trivalent silicon defect bonded to three Si atoms near the interface of Al-doped HfO2/SiO2 on Si(001), 0.7 Å into the Si from interface 1, the upper (001) face of Si against SiO2 by HSE06 hybrid DFT (remark: one site in one model; this method failed its lab check) => E(+1/0) − EV, with EV of Si 0.02 eV, EC − Et (+1/0, Si) 1.10 eV, Et − Ev (+1/0), a-SiO2 3.63 eV, (+1/0) charge transition level below the CBM of amorphous SiO2 3.84 eV, Et − Ev (+1/0), a-HfO2 3.39 eV, (+1/0) charge transition level below the CBM of amorphous HfO2 2.17 eV
near-interface V_O at Si(001)/SiO2, interface model 2, 5.2 Å into the amorphous SiO2 from interface 1, at a site bonded to 2 Si by HISS (remark: one site in one model; one charge is only metastable; the same calculation in HSE06 missed its lab check) => E(+2/0) − EV, with EV of Si -0.38 eV, E(+1/0) − EV, with EV of Si -1.43 eV